Calculated properties

Task: estimate the GGA-PBEsol result for Sn$_{2}$Si$_{6}$C$_{7}$Ge (P3m1) (-3% biaxial strain in the (0001) plane).
Answer: a-axis lattice constant 3.159 angstrom, lattice parameter c 23.75 angstrom, density 4.551 g/cm3, avg. NN distance r$_{NN}$ 1.970 angstrom, minimum first-shell coordination distance d$_{min}$ of Si 1.843 angstrom and d$_{max}$ from Si to its first coordination shell 1.929 angstrom

Q: What does r2SCAN+D3(BJ) give for TiSn3Se8 (P2/m) (+0.75% biaxial strain in the (100) plane)?
A: The a-axis lattice constant is 6.114 angstrom, the b is 7.611 angstrom, the lattice parameter c is 6.599 angstrom, the density is 5.601 g/cm3, the avg. NN distance r$_{NN}$ is 2.645 angstrom and the minimum first-shell coordination distance d$_{min}$ of Sn is 2.695 angstrom.

Task: estimate the GGA-PBEsol result for Sc$_{2}$InAl$_{2}$N$_{5}$ (R-3m).
Answer: a-axis lattice constant 3.077 angstrom, lattice parameter c 37.75 angstrom, density 5.292 g/cm3 and avg. NN distance r$_{NN}$ 2.148 angstrom

Q: What does GGA-PBE give for δ-MoN (P63mc)?
A: The a-axis lattice constant is 5.743 angstrom, the lattice parameter c is 5.659 angstrom, the density is 9.036 g/cm3 and the avg. NN distance r$_{NN}$ is 2.146 angstrom.
In experiments on MoN (P63mc), a = 5.725, c = 5.608 Å (hexagonal, superstructure cell with doubled axes). In experiments on MoN (phase not stated), the density is 9180 kg/m³.